{"compound": "clean TiN(100)", "system": "reaction HexSH → C6H13S* + H* (by S-H scission, on the surface's metal atoms; HexSH = hexanethiol), 1.16 nm² cell", "method": "r²SCAN+rVV10", "remark": "a structure isn't fully relaxed; crowded by its periodic images", "Bader charge on the reacting S atom in the transition state [e]": -0.33, "Bader charge on the reacting H atom in the transition state [e]": -0.21}